DFT results

hydroxylated (101) surface of α-cristobalite SiO2, 4.9 OH nm⁻², all single silanols, reaction O-Ni(dmap)* + H2O → O-Ni(OH)* + Hdmap (co-reactant's ligand exchange; following O-H* + Ni(dmap)2 → O-Ni(dmap)* + Hdmap; the grafted Ni is bonded to one O of the surface; dmap = 1-dimethylamino-2-propoxo), surface cell area 1.63 nm²
functional: r2SCAN+rVV10
remark: the reference surface isn't in its lowest form; the reference surface relaxed to a lower form
ZPE contribution to the surface reaction barrier E_a, referenced to the adsorbed reactant: -0.12 eV
difference in zero-point energy between the transition state and the separated reactants: 0.01 eV
zero-point vibrational energy (ZPVE) correction to the adsorption energy of the reactant before it reacts: 0.13 eV
ΔE_ZPE of the overall reaction, from separated reactants to separated products: 0.06 eV